First-principles data

We ran r2SCAN on Be2 N2 Zn1 (Cmc2<sub>1</sub>) and found that its volume is 12 Å³/atom.
We ran rev-vdW-DF2 on HfMoTe2Se2 (P-3m1) and found that its volume is 25 Å³/atom.